SOGGA11-X predicts that CS$_2$ in Pa$\bar{3}$, no. 205 has a calculated band gap of 6.12 eV.
HSEsol gives In$_4$AlP$_4$Sb in Imm2, no. 44 a calculated band gap of 0.89 eV.
LAK predicts that Hg$_4$As$_3$P$_5$ in P1, no. 1 has a calculated band gap of 1.25 eV.
DD-r²SCANH gives Si in C2/m, no. 12 (+1.2% (010) biaxial strain) a calculated band gap of 0.98 eV. In experiments on Si (Fd-3m), the band gap is 1.12 eV (298 K, undoped).
HSE12s predicts that niobium boride (Nb$_3$B$_4$) in Immm, no. 71 (+2% (100) biaxial strain) has a calculated band gap of 0.00 eV. Experiment gives unstrained Nb3B4 (Immm) a band gap of 0 eV (metallic, no gap).
SOGGA gives lithium gallium sulfide (LiGaS$_2$) in Amm2, no. 38 a calculated band gap of 0.34 eV. Experiment gives LiGaS2 (Pna21) a band gap of 4.15 eV.
SOGGA11 predicts that mercury zinc sulfide (Hg$_3$ZnS$_4$) in Amm2, no. 38 (using the Hg$_3$ZnSe$_4$ cell parameters) has a calculated band gap of 0.49 eV.
DFT-r2SCAN predicts that Mn$_3$FeCo$_4$ intermetallic in P4/mmm, no. 123 has a calculated band gap of 0.00 eV.
MS0 predicts that barium manganese molybdenum oxide (Ba$_2$MnMoO$_6$) in I4/m, no. 87 (using the Sr$_2$MnMoO$_6$ cell parameters) (remark: doubtful) has a calculated band gap of 0.00 eV.
DFT-HSE06 gives scandium aluminum niobium oxide (Sc$_2$AlNbO$_7$) in C2/m, no. 12 (C2/m chemical order, 100% hetero-pairs) a calculated band gap of 5.35 eV.
LAK predicts that Ta$_4$SnC$_2$Se in P$\bar{6}$m2, no. 187 has a calculated band gap of 0.00 eV.
v2-sregTM predicts that Zr$_8$V intermetallic in I4/mmm, no. 139 has a calculated band gap of 0.00 eV.